Computed values

Formula & Symmetry & System & Functional & Remark & Result \\
\hline
adsorbed SiCl$_2$F on Si-terminated C54-TiSi$_2$(111) & - & - & rev-vdW-DF2 & - & net Bader charge of the adsorbate -0.51 e; work-function difference between the surface with and without the adsorbate, one adsorbate per 1.36 nm² 0.67 eV; largest harmonic frequency of the adsorbed species 787 cm^-1 \\
hexagonal vanadium disilicide & P6$_2$22 & neutral Va$_\text{Si}$ center, removed Si referred to the pure element & r2SCAN+rVV10 on rescaled r2SCAN geometries & not checked against measurements & formation enthalpy 2.34 eV \\
non-crystalline In–Ga–Zn oxide with [In]:[Ga]:[Zn] = 2:1:2 & - & O atom (neighbours Zn at 2.05 Å (which has 4 O), Zn at 2.06 Å (4 O), In at 2.13 Å (5 O), In at 2.38 Å (5 O); 2.29 Å from the defect) at an O vacancy holding one H (charge +1; as H on metal; the missing O was bonded to 3 In and 1 Ga; nearest metals Ga at 1.8 Å, In at 2.4 Å, In at 2.5 Å, In at 2.5 Å and Ga at 3.6 Å) & r²SCAN & such values missed their lab check; a learned potential made the glass & C_Q(¹⁷O) -2.86 MHz; EFG asymmetry parameter η 0.57 \\
trigonal Al$_3$Ni$_2$ & P-3m1 & Ni_Al-V_Al pair & PBEsol + transition-state theory with r2SCAN vibrations & the same calculation in r2SCAN missed its lab check on diffusion in compounds; its lowest form is Ni vacancy plus 2 × Ni on Al's site; a lower path may exist & lg D of the migrating defect in the [001] direction (c axis), D in cm² s⁻¹, 300 °C -16.2 \\
single argon atom on a suspended single-layer 1H-WS$_2$ membrane with one sulfur atom missing from its upper side & - & - & r2SCAN+rVV10 & r2SCAN+rVV10 missed its lab check on the few such cases measured & adsorption energy (in its physisorption well on the upper side, negative if bound) -0.154 eV \\
reaction SiH2Cl2* → SiHCl2* + H* on Si-terminated CoSi2(111) precovered with 6.3 CH2CHCH2 per nm² & - & 1.12 nm² cell & harmonic transition-state theory on optB88-vdW//rev-vdW-DF2 & the same calculation in rev-vdW-DF2 missed its lab check on clean surfaces' barriers; the surface itself rearranges; an adsorbed state may be short-lived; the search may have missed a lower arrangement of the layer; the barrier may be too low, as DFT didn't follow the whole path; a lower path may have been missed & log10(k$_{rev}$/s⁻¹) at 300 °C, per site at unit coverages 5.9 \\
Au & Fm-3m & free-standing 0.62 nm thick (100) film, 3 atomic layers & PBEsol + non-self-consistent spin-orbit coupling on rescaled r2SCAN geometries & - & N(E$_F$) 0.339 states/(eV atom) \\
clean Ru(0001) & - & reaction Hf(NEtMe)4 → C12H31HfN4* + H* (by C-H scission; Hf(NEtMe)4 = tetrakis(ethylmethylamido)hafnium) at a full inhibitor layer of bis(dimethylamino)dimethylsilane (bound by SiMe2(NMe2)2 → SiC6H17N2* + ½ H2; 1.9 per nm²), 1.57 nm² cell & r2SCAN+rVV10 & the inhibitors move aside, over an unknown barrier & Bader partial charge on the reacting C atom in the transition-state structure -0.16 e; Bader partial charge on the reacting H atom in the transition-state structure -0.06 e \\
gaseous ZnH(OEt) & - & name: ethoxohydridozinc & CCSD(T)//ωB97X-D3(BJ) & not checked against measurements & vertical ionisation energy (VIE) 9.67 eV; adiabatic IP 9.32 eV \\
Al/Rh-terminated RhAl(110) with adsorbed CH$_2$ & - & - & RPBE//rev-vdW-DF2 & the same calculation in rev-vdW-DF2 missed its lab check & formation energy with CH$_4$(g) and H$_2$(g) as reference states 1.72 eV \\
monoclinic hafnium dioxide & P2$_1$/c & B$_\text{Hf}$ center, charge -1, B relaxed off the site, like an interstitial beside a vacancy, no free-carrier scattering, 1e20 defects/cm³ & PBEsol (partly with r2SCAN force constants) + T-matrix and Boltzmann transport & the same calculation in r2SCAN missed its lab check on dopants that give free carriers; the defect's scattering is probably a little low; the host's anharmonic force constants fit less well than usual & average inverse relaxation time for phonon-defect scattering at 1.5 THz (force-constant change ΔK only) 16 ns⁻¹; average inverse relaxation time for phonon-defect scattering at 2 THz (force-constant change ΔK only) 68 ns⁻¹; average inverse relaxation time for phonon-defect scattering at 3 THz (force-constant change ΔK only) 99 ns⁻¹; average inverse relaxation time for phonon-defect scattering at 4 THz (force-constant change ΔK only) 92 ns⁻¹; average inverse relaxation time for phonon-defect scattering at 6 THz (force-constant change ΔK only) 110 ns⁻¹; average inverse relaxation time for phonon-defect scattering at 8 THz (force-constant change ΔK only) 120 ns⁻¹ \\
transition state in the aqueous cleavage of the Hf-O bond of Hf(OH)3-OTi(OH)3 (a cluster model of doped or mixed HfO2) by water & - & 3 further explicit waters, in pure water, hydrolysis; at this point: Hf-O breaks & ωB97M-V/SMD//B3LYP-D4 & - & Wiberg bond order between the central Hf and the leaving O 0.07; IAO atomic charge at the Hf centre 1.80 e; IAO partial charge of the leaving oxygen atom -0.79 e \\
amorphous In-Ga-Zn oxide (In:Ga:Zn = 3:1:2) & - & Ga atom (bonded to 5 O; 3.80 Å from the defect) at an O vacancy (charge 0; the missing O was bonded to 1 In, 1 Ga and 2 Zn; nearest metals In at 1.4 Å, Zn at 1.8 Å, Zn at 2.6 Å, Ga at 3.0 Å and Ga at 3.6 Å) & LAK on r2SCAN geometries & such values missed their lab check; a learned potential made the glass & ⁷¹Ga NMR quadrupolar coupling parameter C_Q 13.4 MHz \\
cubic elemental silver & Fm-3m & (111) cleavage through a layer of substitutional Cu on Ag sites, 3.42 Cu per nm² or 1 per 4 primitive cells of the plane, neutral cell, cut between atomic planes 2.37 Å apart, with Cu on the relaxed surface after cleaving & r²SCAN & - & electron work function (of the face with Cu) 4.34 eV \\
gaseous Cu(thd) & - & thd: 2,2,6,6-tetramethyl-3,5-heptanedionato & ωB97M-V//PBE0-D3(BJ) & - & ground-state multiplicity 1 \\
Si–N bond cleavage by HF together with H$_3$O⁺ in the silicon nitride cluster model Si(NH$_2$)F$_2$-N(SiH$_3$)$_2$ in aqueous solution & - & 3 further explicit waters, etchant at 1 mol/L, its parts already together, associative path & ωB97M-V/SMD//B3LYP-D4 & this method missed its lab check; the change with temperature is unreliable; probably overstates the barrier, as another protonated group would leave first; ωB97M-V's Si-N barriers are far below those from measured etch rates & activation free energy at 80 °C (largest rise from the reactants or any earlier minimum) 34.5 kJ/mol; log10 k (Eyring, per bond, k in s⁻¹, 80 °C, 1 M preassociated etchant) 7.8 \\
SrTiO$_3$ in the perovskite structure with 1 La and 1 N substituting for Sr and O, respectively, per 4 f.u. & - & lowest arrangement found, stress-free, space group P1, pseudocubic axes a ≤ b ≤ c, single domain at 0 K and fixed strain & LDA & the same calculation in r2SCAN+rVV10 missed its lab check; the cell is polar, so this may be a frozen ferroelectric's response; omits the quantum motion that keeps real SrTiO3 non-polar & isotropic average of the static dielectric tensor 203; a-axis static dielectric constant 173; b-axis static dielectric constant 112; static ε$_r$ along c 325 \\
amorphous In-Zn oxide (In:Zn = 1:2) & - & Zn atom (neighbours O at 1.95, 1.99, 2.06 and 2.09 Å; nearest metal Zn at 2.89 Å), defect-free, quenched sample 1 & r²SCAN & not checked against measurements; a learned potential made the glass & initial-state zinc 1s core-electron binding energy minus its mean value in the film without defects 0.40 eV \\
monoclinic ZrO2 & P21/c & interstitial Zr, charge +3, spin 1/2, about C1 symmetry, nucleus: Zr with 7 O at 2.01 to 2.26 Å, 2.96 Å from the atom with the most spin & HSE06 & not checked against measurements & e²qQ/h (⁹¹Zr) -32.6 MHz; EFG asymmetry parameter η 0.15 \\
alpha-quartz SiO2 & P3221 & vacancy of O, charge -1, spin 1/2, about C1 symmetry, nucleus: O with 2 Si at 1.61 to 1.63 Å, 4.23 Å from the atom with the most spin & PBEsol on HSE06 geometries & a lower, rearranged state exists & ¹⁷O hyperfine coupling (A$_{xx}$ + A$_{yy}$ + A$_{zz}$)/3 -7.72 MHz; ¹⁷O dipolar hyperfine coupling T (A∥ = a$_{iso}$ + 2T) -0.94 MHz; quadrupolar coupling constant χ of oxygen-17 -4.97 MHz; net spin within the atom's Voronoi cell 0.007 electrons \\
one Cr atom on free-standing monolayer 1H-NbS2 with two S vacancies, one in each face and as close as they can be & - & where it lands, in a periodic sheet of 46 atoms & rev-vdW-DF2 & - & Φ (atom side) 5.73 eV \\
decomposition of chemisorbed or physisorbed CH$_2$N to surface-bound HCN and H on Ni/Si-terminated NiSi(111) & - & - & harmonic transition-state theory on optB88-vdW//rev-vdW-DF2 & the same calculation in rev-vdW-DF2 missed its lab check on barriers & log10 k$_{fwd}$ (s⁻¹) at 200 °C -0.3; log10 k$_{fwd}$ (s⁻¹) at 300 °C 2.1; log10 k$_{fwd}$ (s⁻¹) at 400 °C 3.8; log10(k$_{rev}$/s⁻¹) at 300 °C, per site at unit coverages 0.7 \\
Si(100)-(2×1)-H with singly H-terminated dimer atoms & - & reaction Si-H* + SiMe3Cl → Si-SiMe3* + HCl (ligand exchange on a hydrogen-ended surface), 1.18 nm² cell & transition-state theory on ωB97M-V//r2SCAN+rVV10 & not checked against measurements & log10 k$_{ads}$→TS (k in s⁻¹) at 300 °C -5.5; log10 k$_{ads}$→TS (k in s⁻¹) at 400 °C -2.9 \\
gaseous SiHFI & - & name: fluoroiodosilyl radical & ωB97M-V//ωB97X-D3(BJ) & - & contribution of silicon 3p atomic orbitals to the molecular orbital holding the excess electron in the relaxed anion 41 %; contribution of silicon 3s atomic orbitals to the molecular orbital holding the excess electron in the relaxed anion 23 %; contribution of iodine 5p atomic orbitals to the molecular orbital holding the excess electron in the relaxed anion 20 %; contribution of hydrogen 1s atomic orbitals to the molecular orbital holding the excess electron in the relaxed anion 8 %; contribution of fluorine 2p atomic orbitals to the molecular orbital holding the excess electron in the relaxed anion 5 %; √⟨r²⟩ of the excess-electron orbital at the anion's equilibrium structure 2.0 Å \\
one S adatom on unsupported pentagonal single-layer PdS$_2$ & - & - & rev-vdW-DF2 & not checked against measurements & formation energy of the neutral defect relative to α-S 0.74 eV; formation energy of the neutral defect under S-rich conditions 0.74 eV; formation energy of the neutral defect under Pd-rich conditions 1.03 eV \\
fully oxygen-covered TiN(111), with the O adatoms extending the N sublattice and a third of them carrying H & - & Cl atom (in Cl3Hf; bonded to Hf; one of 3 alike) of the adsorbed product of the step O-H* + HfCl4 → O-HfCl3* + HCl, coverage 1.08 per nm² & RPBE ΔSCF on r2SCAN+rVV10 geometries & its lab check passed, but had no case like this; an idealized termination; the product may have lower forms & Cl 2p3/2 core-level binding energy relative to E$_F$ (calibrated against one experimental peak) 198.56 eV \\
pair of neutral H and Fe atoms in vacuum & - & lowest electronic state found, head-on collision, by centre-of-mass energy & scalar-relativistic CCSD(T) & not checked against measurements; less sure, as one determinant describes the pair poorly & internuclear separation at closest approach for E = 1 eV 1.084 Å \\
bare Cu(111) & - & Cl atom (bonded to Mo, and to 2 Cu of the surface; one of 2 alike) of intact adsorbed MoCl5, coverage 1.14 per nm² & r2SCAN+rVV10 & - & chlorine–molybdenum bond length 2.53 Å; closest Cl–Cu contact distance to the surface 2.42 Å; d$_{max}$(Cl–Cu) to the surface 2.45 Å; height above the topmost non-hydrogen atom of the adsorbate-free surface 2.1 Å \\
AlB2-type vanadium diboride & - & - & RPBE//rev-vdW-DF2 & not checked against measurements & harmonic ΔG of formation at 200 °C -0.711 eV atom⁻¹; harmonic ΔG of formation at 300 °C -0.708 eV atom⁻¹; harmonic ΔG of formation at 400 °C -0.704 eV atom⁻¹ \\
gas-phase reaction AlH2Br → AlH + HBr & - & - & transition-state theory on PBE0-D3(BJ) with Lindemann falloff & the same calculation in ωB97M-V missed its lab check on main-group rates; the saddle lies below the separated products & log10 k(T, p) in s⁻¹ for T = 300 °C, p = 100 Pa, bath gas N$_2$ -13.4 \\
SnO$_2$:Sb (P42/mnm, 6.25% of the Sn sublattice, [Sb] = 1.7×10²¹ cm⁻³) & - & periodic array of neutral dopants, at the undoped r2SCAN lattice, no spin-orbit coupling & r²SCAN & not checked against measurements & scattering potential of the dopant for conduction electrons (product of cell volume and r.m.s. matrix element, wave vector change 0.82 Å⁻¹, 1.90 eV from the band edge) 92 eV Å³ \\
gaseous Zn2Cl4 in the saturated vapor over solid ZnCl2 & - & framework structure, space group I-42d, 2 formula units per primitive cell & PBE0-D4//rev-vdW-DF2 & the same calculation in rev-vdW-DF2 missed its lab check on differences between like compounds; melting and decomposition are ignored & mole fraction at the temperature giving a vapor pressure of 1 Torr 0.0087 \\